We ran r2SCAN+rVV10 on a full inhibitor layer of phenol (bound by phenol → C6H5O* + H*, opening a bond of the surface) on amorphous SiO<sub>2</sub> with a methylated surface, used as a model of SiOCH, having 2.8 Si-CH<sub>3</sub> and 1.4 OH per square nanometer (3.4 molecules per nm² in a 1.45 nm² surface cell) (remark: this method missed its lab check on layers' densities and losses; one patch of a glass that a learned potential made; the layer with a gap isn't in its best packing; the slab may have a lower form; this layer may not form) and found that its reaction energy of putting back the most weakly held molecule is -1.88 eV.
When the gas-phase reaction HfCl3I → HfCl2I + Cl is calculated with PBE0-D3(BJ), the Hf-Cl distance to the leaving ligand in the reactant is 2.300 Å, the total Wiberg-Mayer bond order to the leaving ligand is 1.09, the relaxed force constant of the bond that breaks is 263 N/m, the Bader charge on the leaving ligand in the reactant is -0.60 e and the electronic dissociation energy to unrelaxed fragments is 531 kJ/mol.
When gaseous Al(MeCp)Me2 (name: dimethyl(methylcyclopentadienyl)aluminium) is calculated with binary-encounter-Bethe (BEB) theory on Hartree-Fock orbitals with an ωB97M-V threshold (remark: not checked against measurements), the peak total electron-impact ionization cross section is 22.3 Å² and the electron energy at the peak of the ionization cross section is 71 eV.
When a V<sub>N</sub>-O<sub>N</sub> pair in sinoite (disilicon dinitride oxide) (charge 0, atom: Si with 1 O at 1.66 Å, 1 N at 1.80 Å and 2 Si at 2.30 to 2.47 Å, 1.1 Å from the defect) is calculated with DFT (r2SCAN) (remark: the vacancy's electrons may be shared out unevenly), the Bader charge of Si (ground state) is 1.89 e and the change in the Bader charge of Si (from the perfect crystal) is -1.24 e.
When the reaction Si-H + H2 → Si-H + H2 of one molecule with one Si-H bond in hydrogenated amorphous silicon (a-Si:H) containing 10% hydrogen (H<sub>12</sub>Si<sub>108</sub> supercell) (at one 1.5 Å bond picked for a low transition state, with the attacked Si bonded to 1 H and 3 Si, and the leaving H to 1 Si, before the molecule comes) is calculated with r2SCAN+rVV10 (remark: a learned potential made the glass), the Bader charge of the attacked Si is 0.58 e and the Bader charge of the leaving H is -0.62 e.
When P on Al's site in wurtzite AlN [P63mc] (charge -1, spin 1/2, about Cs symmetry, nucleus: P with 2 N at 1.77 Å, part of the defect and with the most spin) is calculated with PBEsol on HSE06 geometries (remark: this charge is never the stable one), the net spin on the atom (in its Voronoi cell) is 0.461 electrons.
When the gas-phase dissociative electron attachment e⁻ + BCl(NMe3) → B(NMe3) + Cl⁻ is calculated with ωB97M-V//ωB97X-D3(BJ) (remark: not checked against measurements), the thermochemical threshold energy at 0 K is 1.36 eV.
When the gas-phase reaction MoOF4 + cyclo[NHSiH2NHSiH2] → MoO(NHSiH2NHSiH2F)F3 (second reactant: a molecular model of a silazane ring of two Si; surface modeled: silicon nitride) is calculated with CCSD(T)//ωB97X-D3(BJ) (remark: not checked against measurements; a structure keeps a stray imaginary mode; its basis overbinds saddles with such heavy atoms, so the barrier is probably too low), the activation enthalpy at 298 K (from separated reactants, singlet path) is -50.3 kJ/mol.